Simulation summary

DFT (LDA) run on Co3RhAg2Cu2 (space group P1) (remark: doubtful: it includes the strain energy of another functional's geometry) finished: Co2AgCu–Rh2AgCu mixing energy (Cm endmembers as reference) = -7.602 meV/atom